| Compound | Space group | System | Method | Remark | Result |
|---|---|---|---|---|---|
| theta-Al2O3 | C2/m, #12 | O-site vacancy next to Si incorporated on the Al sublattice, net charge 0, oxygen site of coordination number 3, defect symmetry C1 | DFT-r2SCAN | - | average distance between the defect Si atom and 3 neighboring O atoms 1.732 Å; total spin moment m_spin 1 μB |
| V_Ga near the interface of pseudomorphic Al0.25Ga0.75N on GaN(0001) | - | in GaN, 3.6 Å from interface 1 (GaN (0001), Ga face, against Al0.25Ga0.75N), 4 N neighbours | DFT-r2SCAN | one site in one model; the same calculation in HSE06 missed its lab check | (0/-1) charge transition level above the VBM of GaN 0.95 eV; (-1/-2) charge transition level above the VBM of GaN 1.34 eV; (-2/-3) charge transition level above the VBM of GaN 1.74 eV |
| P | Cmce | black-phosphorus-type structure, axes a < c < b, in tension along [001], other stresses relaxed | HSE06 on r2SCAN+rVV10 geometries | the same calculation in r2SCAN+rVV10 missed its lab check | ideal strength in tension, estimated at the strain where the r2SCAN+rVV10 stress peaks 10.6 GPa |
| 4H-SiC | P6_3mc, #186 | Si antisite on the C site next to a Si antisite on the C site, 4H polytype, charge +1, Cs symmetry, local vibrational mode: the 2nd highest of 3, in a phonon gap | DFT-r2SCAN | - | tilt of the defect Si atom's oscillation direction away from the c-axis 45 deg |
| the first transition state in the aqueous oxidation of the Si-Si bond of SiH(OH)-SiH2 in the ring SiH(OH)(SiH2)5 (a cluster model of amorphous silicon) by peracetic acid | - | 3 further explicit waters, etchant at 1 mol/L, multistep oxidation; at this point: Si-O forms and 2 H transfers | B3LYP-D4/C-PCM | - | Si(central)–Si(leaving) bond length 2.375 Å; imaginary-mode frequency ν_i (magnitude) 571 cm^-1; Si···O distance for the bond being formed 2.016 Å; angle θ between the incipient bond and the bond to the leaving group (LG) 80 deg |
| a free-standing (111) film of 5 cation layers cut from monoclinic (P21/c) Hf0.5Zr0.5O2 | - | Hf and Zr in alternate planes, with 4 HF taken up on each face per 49 Å² cell | r2SCAN+rVV10 | not checked against measurements; sensitive to the arrangement of H; the k-mesh can miss a band edge | higher-vacuum-level-side electron affinity 3.51 eV; electron affinity relative to the lower of the film's two vacuum levels 3.47 eV |
| α-cristobalite SiO2(101) with 4.9 single silanols per nm² | - | reaction La-O-H* + Ti(OMe)4 → La-O-Ti(OMe)3* + MeOH (next cycle's ligand exchange; following O-H* + LaCp3 → O-La(C5H5)2* + CpH and then O-La(C5H5)2* + H2O → O-La(C5H5)(OH)* + CpH and then O-La(C5H5)(OH)* + H2O → O-La(OH)2* + CpH; the grafted La is bonded to two O and two OH of the surface), 1.63 nm² cell | transition-state theory on HSE06-D3(BJ)//r2SCAN+rVV10 | r2SCAN+rVV10 missed its lab check on barriers; the products lie above the transition state; the starting surface has a lower form | log10 surface reaction rate constant (s⁻¹, from the adsorbed state, 100 °C) 3.6; log10 surface reaction rate constant (s⁻¹, from the adsorbed state, 200 °C) 5.5; log10 surface reaction rate constant (s⁻¹, from the adsorbed state, 300 °C) 6.7; log10 surface reaction rate constant (s⁻¹, from the adsorbed state, 400 °C) 7.6 |
| polar orthorhombic (Pca21) HfO2 with La on 6.25% of the cation sites and compensating vacancies on 1.56% of the O sites | - | (111) thin film, +3% epitaxial strain, one Hf30La2O63 SQS supercell, lowest unconstrained path found for ferroelectric switching of 32 f.u. | HSE06 on r2SCAN+rVV10 geometries | not checked against measurements; its saddle is one of uniform reversal | polarization reversal barrier 31.8 meV per formula unit |
| (Ca, Zr) co-doped layered hexagonal Al0.75Sc0.25N with 8.33% Ca and 8.33% Zr on the cation sites, layers held flat | - | fully relaxed Al28Sc12Zr4Ca4N48 supercell, one special quasi-random structure | r2SCAN+rVV10 | - | ECN of Ca 4.9; average bond length of Ca 2.272 Å; ECN of N 4.3; average bond length of N 2.035 Å |
| amorphous phase of WO3 | - | reaction W-O + H2O → W-OH + H-O of one molecule with one W-O bond, for one 1.76 Å W–O bond chosen for its low-energy transition state, attacked W coordinated by 5 O, leaving O by 2 W, W–O–W angle 126° | rev-vdW-DF2 on r2SCAN+rVV10 geometries | not checked against measurements; a learned potential made the glass; other bonds change too; its cells are open ones, with large voids; the search is unsure in glasses with a metal | pre-reaction complex (PRC) formation energy from the free gas molecule and the empty glass host -0.70 eV |
| TiB2 | P6/mmm | dissolved Ta, rich limits set by the pure elements or spontaneous vacancies, ignoring other compounds | RPBE on r2SCAN geometries | not checked against measurements; may not be converged with the cell's size; this route is in doubt | equilibrium interstitial diffusion activation energy Q in the Ti-rich limit, measured from its lowest-energy site 14.05 eV; equilibrium interstitial diffusion activation energy Q in the B-rich limit, measured from its lowest-energy site 17.15 eV |
| Mo-for-Cu substitution at the (211) twin boundary in θ-CuAl2 | - | boundary loaded with 1.36 solute atoms per nm² | DFT-PBEsol | not checked against measurements; may include another fault beside the boundary | segregation energy at the most favorable site relative to the corresponding bulk CuAl2 site, negative if segregating -0.65 eV |
| reaction of InCl3 with CH3CH2OH to form In(CH3CH2O)Cl2 and HCl in the gas phase | - | - | r2SCAN-D4//ωB97X-D3(BJ) | - | reaction enthalpy ΔH_r (298 K) 72.5 kJ/mol |
| CHCHCCHCHCO adsorbed on the Rh (100) facet | - | - | rev-vdW-DF2 | this method missed its lab check | formation energy taking CH4(g), H2O(g) and H2(g) as reference states 5.00 eV |
| Si(111), with one OH on each top Si atom | - | ordered monolayer of the aminosilane C14H16F17NSi (O-H* + R-SiMe2(NMe2) → O-SiMe2R* + HNMe2, R = 1H,1H,2H,2H-perfluorodecyl), 2.23 molecules per nm², 2 per cell | optB88-vdW on rev-vdW-DF2 geometries | not checked against measurements | ΔE_rxn per molecule (vs uncoated surface + gas, negative if favourable) -1.95 eV |
| Co-substituted wurtzite ZnO (8.33% cation-site substitution) | - | fully relaxed, single Zn44Co4O48 SQS, single domain | DFT-HSE06 | the same calculation in r2SCAN+rVV10 missed its lab check | piezoelectric charge coefficient (d33) 9.9 pm/V; piezoelectric charge coefficient (d31) -4.8 pm/V; piezoelectric charge coefficient (d15) -10.1 pm/V; effective d33,f of a film clamped by its substrate, along c 5.24 pm/V |
| β-Si3N4(0001) slab with 6.0 NH2 and 6.0 NH surface sites per nm² | - | reaction N-H* + LaCp3 → N-La(C5H5)2* + CpH (first ligand exchange), calculated in a cell of 1.50 square nanometers | HSE06-D3(BJ)//r2SCAN+rVV10 with a ωB97M-V cluster correction | r2SCAN+rVV10 missed its lab check on barriers | activation energy E_a measured from the adsorbed state 1.76 eV; TS energy relative to isolated reactants 0.43 eV; reverse barrier height measured from the adsorbed product state 0.43 eV; overall ΔE‡ including the desorption step (greatest rise from any state to any that follows it) 1.86 eV |
| the reaction RuF* → Ru* + F* on Al/Ru-terminated RuAl(110) | - | - | harmonic transition-state theory on optB88-vdW//rev-vdW-DF2 | the same calculation in rev-vdW-DF2 missed its lab check on barriers; the saddle has no imaginary mode on a rigid slab | 200 °C forward rate constant, log10(k/s⁻¹) 8.8; 300 °C forward rate constant, log10(k/s⁻¹) 9.4; 400 °C forward rate constant, log10(k/s⁻¹) 9.9; base-10 logarithm of the per-site reverse rate constant in s⁻¹ at 300 °C and unit coverages 11.1 |
| reaction of Ti(NH2)2F2 with NH3 to form Ti(NH2)3F and HF in the gas phase | - | - | collision-limit rate theory on ωB97M-V//ωB97X-D3(BJ) | this method missed its lab check on rates; no saddle was found, and the real rate may be far lower | log₁₀ of the upper-bound fraction of reactive collisions at 100 °C (infinite-pressure limit) -15.2; log₁₀ of the upper-bound fraction of reactive collisions at 200 °C (infinite-pressure limit) -12.1; log₁₀ of the upper-bound fraction of reactive collisions at 300 °C (infinite-pressure limit) -10.0; log₁₀ of the upper-bound fraction of reactive collisions at 400 °C (infinite-pressure limit) -8.5 |
| hydroxyl-terminated monoclinic HfO2 (-111) (terminal OH: 2.3 nm⁻², bridging OH: 2.3 nm⁻², H2O: 2.3 nm⁻²) | - | C atom (in C5HF6O2; bonded to O and 2 C; one of 2 alike) of reacted hexafluoroacetylacetone (enol) (split into C5HF6O2 (on Hf) and H (on O)), θ = 0.76 nm⁻² | r2SCAN+rVV10 | other products may be lower | C–O bond length 1.24 Å; smallest bonded C–C distance 1.41 Å; maximum bond distance r_max(C–C) 1.54 Å; height h above the top non-H atom of the adsorbate-free slab 2.0 Å |
| amorphous multicomponent oxide with In, Ga and Zn cations in a mole ratio of 10:1:1 | - | In atom (neighbours O at 2.06, 2.10, 2.12, 2.15, 2.21 and 2.55 Å; nearest metal Zn at 2.92 Å; 7.58 Å from the defect) at an O vacancy holding one H (charge 0; as H on metal; the missing O was bonded to 3 In and 1 Ga; nearest metals Ga at 1.8 Å, In at 2.3 Å, In at 2.5 Å, In at 2.8 Å and In at 3.5 Å) | LAK on r2SCAN geometries | not checked against measurements; a learned potential made the glass; it may ionize in a larger cell; the isotropic part lacks core polarization; this form is never the stable one in HSE06 | a_iso(¹¹⁵In) 38.1 MHz; smallest-magnitude eigenvalue of the In-115 hyperfine matrix 37.3 MHz; ¹¹⁵In HFCC (intermediate-magnitude principal component) 37.3 MHz; A_max(¹¹⁵In) (hyperfine principal value of largest magnitude) 39.7 MHz |
| amorphous multicomponent oxide with In, Ga and Zn cations in a mole ratio of 2:3:1 | - | Ga atom (with a share of the trapped electrons; neighbours O at 1.84, 1.88 and 1.89 Å; nearest metal In at 2.63 Å; 4.05 Å from the defect) at interstitial H (charge -1; as a hydroxyl; nearest metals Zn at 2.3 Å, Zn at 2.4 Å, Ga at 2.5 Å, Ga at 2.6 Å and Zn at 2.7 Å) | DFT-r2SCAN | a learned potential made the glass; metals trap two of the electrons, and in HSE06 such forms are almost never as stable as charge +1 | change in atomic-sphere s occupancy Δn_s (same atom, with the defect minus without) 0.07 |
| amorphous Ga-Zn oxide (Ga:Zn = 2:1) | - | O atom (bonded to 2 Ga and 1 Zn; 3.11 Å from the defect) at an O vacancy (charge 0; the missing O was bonded to 2 Ga and 1 Zn; nearest metals Ga at 1.4 Å, Zn at 1.7 Å, Ga at 1.8 Å, Zn at 3.3 Å and Ga at 3.5 Å) | DFT-r2SCAN | such values missed their lab check; a learned potential made the glass | ¹⁷O quadrupole coupling C_Q (eQV_zz/h) 5.01 MHz; electric field gradient asymmetry parameter 0.79 |
| cubic Y2O3 | Ia-3, #206 | native O interstitial, spin-polarized, total moment 0 μB at charge state 0 and 1 μB at charge state -1, not the lowest-energy structure but a metastable one at charge state 0 | DFT-r2SCAN | one charge is never the lowest (negative U); one vibration describes it poorly; from an extrapolated curve; such values missed their lab check | Huang-Rhys parameter for charge state 0, from the relaxed geometry of charge state -1 43; Huang-Rhys parameter for charge state -1, from the relaxed geometry of charge state 0 120 |
| HfSi(s) formation via HfCl4(g) + 6 SiH2I2(g) → HfSi(s) + 3 SiI4(g) + 2 SiCl2(g) + 6 H2(g) | - | - | rev-vdW-DF2 | this method missed its lab check, putting depositions too far uphill | electronic energy change of the reaction, ΔE 3.35 eV; reaction free energy at 200 °C with each gas at 1 bar 1.33 eV; reaction free energy at 300 °C with each gas at 1 bar 0.96 eV; reaction free energy at 400 °C with each gas at 1 bar 0.59 eV |
| dissociation of adsorbed CH3CH2CH2C into adsorbed CH3CH2CHC and H on Ni/Si-terminated NiSi(010) (b < a < c setting) | - | - | optB88-vdW//rev-vdW-DF2 | the same calculation in rev-vdW-DF2 missed its lab check | barrier height from the adsorbed reactant to the transition state 0.66 eV |
| Ge(111):F | - | reaction H(g) + F* → HF(g) (abstraction by a radical) at a surface Ge atom, cell cross-section 1.25 nm² parallel to the surface | rev-vdW-DF2//r2SCAN+rVV10 | r2SCAN+rVV10 missed its lab check on barriers | E_a from the adsorbed state 0.10 eV; E_TS relative to separated reactants 0.08 eV; reverse reaction barrier relative to the adsorbed product state 2.01 eV; E_a,overall incl. desorption (largest energy increase from any state to a later one) 0.39 eV |
| gaseous Fe(O2CH) | - | name: (formato)iron | G0W0@ωB97X-D3(BJ)//ωB97X-D3(BJ) | not checked against measurements; a ground state's spin is unsure | binding energy of the occupied level numbered 1 from the HOMO, degenerate sets counted once 7.7 eV; binding energy of the occupied level numbered 2 from the HOMO, degenerate sets counted once 10.0 eV; binding energy of the occupied level numbered 3 from the HOMO, degenerate sets counted once 11.3 eV; binding energy of the occupied level numbered 4 from the HOMO, degenerate sets counted once 11.7 eV; binding energy of the occupied level numbered 5 from the HOMO, degenerate sets counted once 11.7 eV; binding energy of the occupied level numbered 6 from the HOMO, degenerate sets counted once 12.6 eV |
| wurtzite AlN | P63mc | B on Al's site next to C on N's site, charge 0, spin 1/2, about C1 symmetry, nucleus: Al with 3 N at 1.87 to 1.90 Å and 1 C at 2.00 Å, 2.0 Å from the atom with the most spin | DFT-HSE06 | the isotropic part lacks core polarization | ²⁷Al Fermi contact coupling A_iso -21.2 MHz; ²⁷Al anisotropic hyperfine constant b (A∥ = a + 2b) 2.48 MHz |
| hexagonal SiC (4H, P6₃mc) containing 7.6×10²⁰ Bi atoms/cm³ in place of 1.56% of the C atoms | - | dopants: neutral and periodic, site: hexagonal, neighbors: 4 Si, lattice: undoped r2SCAN, site symmetry: 3m, SOC: off | DFT-r2SCAN | not checked against measurements; another form is close in energy, and other methods may prefer it | E(lowest split CBM level, doped) − E_CBM(undoped) -0.429 eV; spectral weight of the lowest level of the split conduction band edge 21 %; doping-induced shift of the second-lowest level of the split conduction band edge -0.083 eV; spectral weight of the first excited sublevel of the split conduction band minimum (CBM) 10 %; energy shift upon doping of the third-lowest level of the split conduction band minimum 0.023 eV; spectral weight of level 3 (third-lowest in energy) of the split conduction band edge 64 % |
| Cu | Fm-3m, #225 | Ni-C pair (Ni on Cu's site and interstitial C), 108-site cell, d_pair = 4.03 Å, 1 host neighbor in common, CN(C–Cu) = 6 | DFT-r2SCAN | - | shortest carbon-copper distance 1.90 Å |
| amorphous InGaZnO4 | - | O atom (neighbours Ga at 1.92 Å (which has 4 O), In at 2.12 Å (5 O), Zn at 2.19 Å (4 O), In at 2.29 Å (4 O); 2.54 Å from the defect) at an O vacancy holding one H (charge -1; as H on metal; the missing O was bonded to 3 In and 1 Zn; nearest metals In at 1.7 Å, Zn at 1.7 Å, In at 2.1 Å, In at 2.5 Å and Ga at 3.6 Å) | HSE06 ΔSCF on r2SCAN geometries | not checked against measurements; a learned potential made the glass; it may ionize in a larger cell; metals trap two of the electrons, and in HSE06 such forms are almost never as stable as charge +1; without the cell's charged background, about 0.2 eV higher per unit of positive charge | E_B(O 1s) − ⟨E_B(O 1s, defect-free film)⟩ 0.18 eV |